Task: estimate the hybrid DFT (HSE06) result for an Au_Si center in 4H-silicon carbide (space group P63mc, No. 186) (at a hexagonal (h) Si lattice site, total spin moment 1 μB in the -2 charge state and 0 μB in the -3 charge state).
Answer: (−2/−3) CTL above the VBM 2.67 eV and (−2/−3) CTL below the CBM 0.48 eV

Q: What does PBEsol ΔSCF on r²SCAN+rVV10 geometries give for a surface Ru atom (bonded to 6 Al and 4 Ru, and to N of the adsorbate; 0.3 Å above the adsorbate-free surface's top heavy atom; one of 2 alike) beside intact adsorbed Ti(NMe2)4 on bare RuAl(110) (coverage 1.00 per nm²) (remark: its lab check passed, but had no case like this)?
A: The XPS chemical shift of Ru 3d5/2 from the substrate component is 0.32 eV.

Task: estimate the LAK on r²SCAN geometries result for a Ga atom (bonded to 4 O; 3.31 Å from the defect) at an O vacancy (charge +2; the missing O was bonded to 1 In, 1 Ga and 1 Zn; nearest metals Zn at 2.0 Å, In at 2.3 Å, Ga at 2.9 Å, Zn at 3.2 Å and Ga at 3.3 Å) in low-density a-InGaZnO4 (ρ = 4.75 g/cm³) (remark: such values missed their lab check; a learned potential made the glass).
Answer: ⁷¹Ga quadrupolar coupling constant C_Q -24.7 MHz

Task: estimate the DFT (r2SCAN) result for a free-standing 0.57 nm diameter [111] nanowire of Ta (tantalum metal) (space group Im-3m, No. 229) (periodic cell containing 4 atoms) (remark: partly reconstructed from the ideal cut; magnetic here, unlike the bulk, perhaps spuriously).
Answer: largest atomic moment, m_max 0.26 Bohr magnetons, lowest signed atom-resolved magnetic moment (positive along the largest moment) 0.10 Bohr magnetons and net total of the atom-resolved magnetic moments (4-atom cell) 0.71 Bohr magnetons

Task: estimate the ωB97M-V//ωB97X-D3(BJ) result for the gas-phase dissociative ionization e⁻ + SnH2Et → SnHEt + H⁺ + 2 e⁻ (remark: not checked against measurements).
Answer: thermochemical threshold Eth(0 K) 15.48 eV

Task: estimate the hybrid DFT (HSE06) result for V_N–B_Si in β-silicon nitride (space group P63/m, No. 176) (most stable geometry for each charge state) (remark: not checked against measurements).
Answer: Ω_rel at q = 0 -8.4 Å3, rate of change of formation energy with (001) in-plane biaxial tensile strain at charge 0 144 meV/%, rate of change of the formation energy with uniaxial-stress tensile strain along [100], q = 0, lowest value over orientations -37 meV/% and dE_f/dε for uniaxial stress ∥ [100] (ε > 0 in tension, q = 0, max. over orientations) 151 meV/%

Q: What does DFT (r2SCAN) give for N on O's site in amorphous In-Ga-Zn oxide (In:Ga:Zn = 5:1:3) (at an O site originally bonded to Ga at 1.88 Å, In at 2.16 Å, In at 2.18 Å, In at 2.23 Å, Fermi level at the conduction band minimum, against ½N2 and ½O2) (remark: a learned potential made the glass; not checked against measurements, and a related check on crystals missed; one site in one model)?
A: The formation energy of the defect in the +1 charge state is 5.51 eV and the formation energy of the defect in the -1 charge state is 4.86 eV.

Q: What does ωB97M-V/SMD//B3LYP-D4 with no outer waters give for the aqueous conversion of [Zr(C2F3O2)(OH)3(H2O)2] (distorted octahedral, singlet, ligand bound by 1 carboxyl O) to [Zr(C2F3O2)(OH)3(H2O)3] (pentagonal bipyramidal, singlet, ligand bound by 1 carboxyl O) (balanced by liquid water; ligand, in any protonation state: trifluoroacetate) (remark: not checked against measurements)?
A: The standard ΔG at 25 °C is 37.7 kJ/mol.

Q: What does DFT (r2SCAN) give for one N atom replacing one O atom in amorphous In-Ga oxide (In:Ga atomic ratio 1:5) (O site, d(Ga–O) = 1.82, 1.85 Å and d(In–O) = 2.13 Å in the defect-free cell) (remark: a learned potential made the glass; not checked against measurements, and a related check on crystals missed; the RPA puts such levels lower in energy; one site in one model)?
A: The (+1/−1) CTL below the CBM is 1.09 eV.

Q: What does LAK on r²SCAN geometries give for a Ga atom (bonded to 4 O; 2.81 Å from the defect) at an O vacancy (charge +2; the missing O was bonded to 1 In and 2 Ga; nearest metals Ga at 2.3 Å, Ga at 2.3 Å, Ga at 2.6 Å, Ga at 2.8 Å and In at 3.1 Å) in amorphous In-Ga oxide (In:Ga = 1:1) (remark: such values missed their lab check; a learned potential made the glass; the sign means little, as η is near 1)?
A: The ⁷¹Ga quadrupolar coupling constant C_Q is -10.5 MHz.

Task: estimate the hybrid DFT (HSE06) result for B2 CuSc (remark: not checked against measurements).
Answer: ρλ at constant λ 9.00 ×10⁻¹⁶ Ω m²

Q: What does r²SCAN + Kubo-Greenwood on PBEsol geometries give for randomly placed Al atoms on Ru sites in Ru2Al3 (space group I4/mmm) (3.0 per 100 lattice sites, or 8% of the Ru sites, atoms at rest, averaged over directions) (remark: not checked against measurements; over 15% unsure, as the sampled cells differ)?
A: The residual resistivity ρ0 is 101 μΩ cm and the ratio of residual resistivity ρ0 to defect content is 34 μΩ cm per % of sites.

Task: estimate the HSE06 ΔSCF result for a Si atom (bonded to 4 N at 1.69 to 2.03 Å; 2.9 Å from the defect's centre; 5.2 Å into the amorphous Si3N4 from the interface) at an N vacancy (charge +1; 5.8 Å into the amorphous Si3N4 from the interface) in a stack of SiO2/Si3N4 (remark: atoms' shifts narrowly missed their lab check; one small model of the interface; atoms move off their sites; the frozen core made Si's shifts 12% too large in test molecules).
Answer: core-level shift (CLS) of Si 2p from its mean binding energy inside the pristine (defect-free) amorphous Si3N4 1.21 eV

Q: What does HSE06 on r²SCAN+rVV10 geometries give for rock salt-type AlN:Mg,Hf (8.33% Mg, 8.33% Hf, relative to all cations) (no applied stress, one SQS realization with cell contents Al40Mg4Hf4N48) (remark: not checked against measurements)?
A: The VBO vs. wurtzite phase, anion-site alignment is 0.50 eV and the conduction band edge position relative to the wurtzite conduction band edge, aligned at the anions is -0.04 eV.

Q: What does DFT (PBEsol) give for the band of the bend of OH bonded to Si (mixed with the Si-O stretch of OH bonded to Si; the lower in wavenumber of 2 such; 3 modes per cell) at the reacting site before the step O-H* + Si(nPr)Cl3 → O-SiCl3* + C3H8 on α-cristobalite SiO2(101) with 4.9 single silanols per nm² (1.6 nm² cell) (remark: not checked against measurements; rough, from few k-points)?
A: The total in-plane IR intensity per cell (both components added) is 250 km/mol.

Q: What does hybrid DFT (HSE06) give for polar orthorhombic (Pca21) ZrO2 with Gd on 18.8% of the cation sites and compensating vacancies on 4.69% of the O sites (stress-free, one Zr26Gd6O61 SQS, monodomain, 1 = long axis, 3 = polarization direction with fluorite as the nonpolar reference) (remark: not checked against measurements; the polar phase is strongly distorted; a more distorted form of the stress-free polar phase is lower; linear only in small strains)?
A: The piezoelectric coefficient e31 is -0.11 C/m², the piezoelectric coefficient e32 is -0.40 C/m², the piezoelectric coefficient e15 is 0.08 C/m² and the piezoelectric coefficient e24 is 0.69 C/m².